| compound | theory | remark | result |
|---|---|---|---|
| GeAsSe (001)/Li2ZrF6 (20-21) | r2SCAN+rVV10 | - | work of separation 0.13 J m⁻²; smallest cross-interface atomic separation 2.86 Å; interface dipole (ID) 0.09 eV |
| Mn2Au (001)/MgO (100) | r2SCAN+rVV10 | this method failed a lab check: work of separation | work of separation 0.73 J m⁻² |
| δ-NbN (100)/hexagonal Si3N4 (10-10) | r2SCAN+rVV10 | this method failed a lab check: work of separation | work of separation 2.16 J m⁻² |
| TaC (100)/Mo3Ge (100) | r2SCAN+rVV10 | - | work of separation 2.86 J m⁻²; smallest cross-interface atomic separation 2.04 Å; contact potential difference Φ(TaC) − Φ(Mo3Ge) -0.50 eV |
| polar orthorhombic hafnia-type ZrO2 (100) covered by Mo (110) | r2SCAN+rVV10 | this method failed a lab check: a work of adhesion's change between two substrates | work of separation 2.21 J m⁻²; interfacial work of adhesion (bounded above by 2γ of the metal) 2.21 J m⁻²; Young's contact angle 110 deg |
| KCl (100)/CaCd2As2 (0001) | r2SCAN+rVV10 | - | work of separation 0.31 J m⁻²; smallest cross-interface atomic separation 2.89 Å; interface dipole (ID) -0.93 eV |
| TiW (110) [bcc (110)]/NiAs (10-10) | r2SCAN+rVV10 | - | work of separation 3.24 J m⁻²; smallest cross-interface atomic separation 2.48 Å; contact potential difference Φ(TiW) − Φ(NiAs) -0.39 eV |
| Fm-3m Rh2P(100) on F-43m ZnTe(100) | r2SCAN+rVV10 | this method failed a lab check: work of separation | work of separation 2.34 J m⁻² |